Simulation summary

[r2SCAN meta-GGA] antipolar orthorhombic (Pbca) ZrO2 doped with 18.8 cat.% Ce, fully relaxed, single Zr26Ce6O64 SQS (remark: not checked against measurements): total energy difference with respect to the polar Pca2_1 polymorph = 2.6 meV per formula unit
[LDA on r2SCAN+rVV10 geometries] a free-standing (100) film of 6 cation layers cut from body-centred tetragonal (P42/mnm) GaN, indexed on a 5.5 × 5.5 × 3.2 Å cell, bare (remark: not checked against measurements): γ_surf (mean of both faces) = 1.3 J m⁻², E_rel (ref. bulk WZ, P63mc) = 365.7 meV per cation, energy of the crystal that it was cut from relative to the bulk wurtzite (P63mc) phase = 124.9 meV per cation, abs(E_vac(top face) − E_vac(bottom face)) = 0.00 eV
[ωB97M-V//ωB97X-D3(BJ)] gas-phase ion-pair formation e⁻ + SnCl(NMe2)2 → SnCl(NMe2)⁺ + NMe2⁻ + e⁻ (remark: not checked against measurements; a structure keeps a stray imaginary mode): thermodynamic energy threshold E_thr at 0 K = 8.03 eV
[rev-vdW-DF2] the reaction Ti(NH2)I2* + H* → Ti(NH2)I* + HI* on N/Ti-terminated TiN(100) (remark: this method missed its lab check; only an estimate, as no saddle converged; the top lies below the separated reactants or products): energy barrier measured from the isolated adsorbed reactants = 1.75 eV
[RPBE//rev-vdW-DF2] *C2H4 → *CH2CH + *H over Ir(111): barrier height from the adsorbed reactant to the transition state = 0.39 eV, transition-state energy relative to the gas-phase reactant = -0.21 eV
[HSE06 hybrid DFT] Si vacancy near the interface of SiO2 on 4H-SiC(11-20), in 4H-SiC, 3.8 Å from interface 2, site coordinated by 4 C (remark: one site in one model; this method missed its lab check): isotropic C-13 hyperfine coupling of the atom with the most spin at charge state -2 = 69.6 MHz
[r2SCAN on r2SCAN+rVV10 geometries] bare Ru(0001) slab, C atom (in C13H17HfO; bonded to H, 2 C and Hf; one of 6 alike) of reacted Hf(MeCp)2Me(OMe) (split into C13H17HfO (on Ru) and CH3 (on Ru)), surface coverage 0.63 nm⁻² (remark: other products may be lower; a charge-transfer final state, so the main line may lie higher): QTAIM charge of C in the presence of the core hole, including the hole's charge = -1.30 e, screening electrons gained by the adsorbate with the core hole (Bader count, which overstates charge transfer) = 0.73
[B2GP-PLYP-D3(BJ)//ωB97X-D3(BJ)] gas-phase ion-pair formation e⁻ + GeMe2(NMe2) → GeMe(NMe2)⁺ + CH3⁻ + e⁻ (remark: not checked against measurements): thermodynamic energy threshold E_thr at 0 K = 9.24 eV